Calculated properties

We ran r2SCAN+rVV10 on the Cl6HoNa3 (001) surface in #14 (NaCl-terminated, with Cl beneath) and found that its surface energy per unit area is 0.32 J m⁻².

When the (10-10) surface of Ag3Co(CN)6 in P-31m (ending in half a plane of Ag over 2 N) is calculated with r2SCAN, the surface energy per unit area is 0.24 J m⁻².

We ran r2SCAN on the CoPd2Se2 (101) surface in #72 (Pd-terminated, with Se beneath) and found that its surface energy per unit area is 0.68 J m⁻².

When the (10-1) surface of AgSbSO2F6 in P21/c (ending in 4 F over F) is calculated with r2SCAN, the surface energy per unit area is 0.12 J m⁻².